Computed values

Q: What does HSE06 (partly with r2SCAN force constants) + T-matrix and Boltzmann transport give for O on Ge's site in diamond-cubic Ge in Fd-3m (charge -1, 1 unpaired electron, O relaxed off the site, like an interstitial beside a vacancy, no free-carrier scattering) (remark: the same calculation in r2SCAN missed its lab check on dopants that give free carriers; leaves out scattering by the defect's spin or reorientation; from a small supercell, whose images affect the defect strongly; rough, as an atom is too loosely held to be harmonic)?
A: The kL (300 K, defect conc. 1e17 cm⁻³) is 66.2 W/m-K, the 300 K lattice thermal conductivity at a defect density of 1E18 cm-3 is 64.2 W/m-K, the phonon contribution to the thermal conductivity at 300 K with 1 × 10¹⁹ defects per cm³ is 52.1 W/m-K and the phonon thermal conductivity at 300 K and a defect density of 1 × 10²⁰ cm⁻³ is 26.3 W/m-K.

Task: estimate the transition-state theory on HSE06-D3(BJ)//r2SCAN+rVV10 result for the reaction Hf(NMe2)4 → Hf(NMe2)3* + NMe2* (Hf(NMe2)4 = tetrakis(dimethylamido)hafnium) at a full inhibitor layer of butylphosphonic acid (bound by BuPO3H2 + OH* → PC4H10O3* + H2O; 5.6 per nm²) on model native oxide of Cu: Cu2O(100), bridging OH coverage 5.6 per nm² (lateral cell area 1.43 nm², under 10 Pa of gas) (remark: not checked against measurements; a surface atom is drawn up, over an unknown barrier; an inhibitor lifts off the surface, over an unknown barrier; from a constrained structure, not a true saddle; includes a rearrangement of the surface; its electronic state is in doubt; the final products' energy is unknown; with estimated vibrations).
Answer: log10 of the net turnover frequency in s⁻¹ at 150 °C, neglecting competing reactions -85.2, log10 of the net turnover frequency in s⁻¹ at 250 °C, neglecting competing reactions -69.9 and log10 of the net turnover frequency in s⁻¹ at 350 °C, neglecting competing reactions -59.4

Task: estimate the LAK result for Rb2Au3Tl in Pmma, orthorhombic (crystal structure from r²SCAN, cell edges a, b, c in order of increasing length).
Answer: ballistic-limit conductance per cross-sectional area, current crossing the (001) plane 0.0509 ×10¹⁵ S/m², ballistic-limit conductance per cross-sectional area, current crossing the (100) plane 0.0861 ×10¹⁵ S/m², ballistic-limit conductance per cross-sectional area, current crossing the (010) plane 0.0474 ×10¹⁵ S/m², ballistic-limit conductance per cross-sectional area, current crossing the (110) plane 0.0769 ×10¹⁵ S/m², ballistic-limit conductance per cross-sectional area, current crossing the (101) plane 0.0791 ×10¹⁵ S/m² and ballistic-limit conductance per cross-sectional area, current crossing the (011) plane 0.0481 ×10¹⁵ S/m²

Q: What does RPBE//r2SCAN+rVV10 give for the reaction AlMe* → Al* + Me* (further dissociation; following AlMe3 → AlMe2* + Me* and then AlMe2* → AlMe* + Me*; the grafted Al is bonded to four Mo of the surface) on bare Mo(110) facet (cell cross-section 1.12 nm² parallel to the surface) (remark: not checked against measurements)?
A: The reaction energy to the product, at the best site found is 0.31 eV.

Q: What does transition-state theory on r2SCAN+rVV10 give for the reaction Si-Si + NH3 → Si-NH2 + H-Si of one molecule with one Si-Si bond in hydrogenated amorphous silicon, with 10% H (modelled as H12Si108) (at one 2.45 Å bond picked for a low product, with the attacked Si bonded to 1 H and 3 Si, and the leaving Si to 4 Si at angles of 109°, 119° and 122° to the bond) (remark: not checked against measurements; a learned potential made the glass; other bonds change too; the highest of 2 saddles; includes the molecule's move from another atom, where it may react more easily; no tunnelling or back reaction)?
A: The base-10 logarithm of the ZPE-inclusive rate prefactor in s⁻¹ at 25 °C is 14.4, the intrinsic rate constant at 400 °C with the molecule in place at the bond (log10 of the value in s⁻¹) is -1.2, the base-10 logarithm of the ZPE-inclusive rate prefactor in s⁻¹ at 400 °C is 13.0, the intrinsic rate constant at 900 °C with the molecule in place at the bond (log10 of the value in s⁻¹) is 4.4 and the base-10 logarithm of the ZPE-inclusive rate prefactor in s⁻¹ at 900 °C is 12.5.

Q: What does DFT-r2SCAN give for an O atom (bonded to 4 In; 3.10 Å from the defect) at an O vacancy (charge +2; the missing O was bonded to 2 In, 1 Ga and 1 Zn; nearest metals Zn at 2.1 Å, In at 2.5 Å, In at 2.5 Å, Ga at 2.7 Å and In at 3.5 Å) in amorphous In-Ga-Zn oxide (In:Ga:Zn = 3:1:1) (remark: not checked against measurements; a learned potential made the glass; includes a lasting rearrangement of the glass; without the cell's charged background, about 0.2 eV higher per unit of positive charge; with the core hole its sign may differ)?
A: The initial-state chemical shift of the O 1s binding energy from its mean in the defect-free film is -0.11 eV and the initial-state oxygen 1s core-electron binding energy minus that of the same atom without the defect is 0.08 eV.

Task: estimate the DFT-r2SCAN result for a Ga atom (bonded to 4 O; 2.54 Å from the defect) at interstitial H (charge -1; as H on metal; nearest metals In at 1.8 Å, In at 2.1 Å, Zn at 2.5 Å, Ga at 2.5 Å and Zn at 3.2 Å) in amorphous In-Ga-Zn oxide (In:Ga:Zn = 4:2:3) (remark: such values missed their lab check; a learned potential made the glass; usually not the lowest form at this charge).
Answer: nuclear quadrupole coupling constant C_Q of ⁷¹Ga 24.0 MHz and ηQ 0.44

Q: What does ωB97M-V//ωB97X-D3(BJ) give for gaseous HfF3(PH3) (name: trifluoro(phosphine)hafnium) (remark: not checked against measurements)?
A: The AIE is 6.04 eV.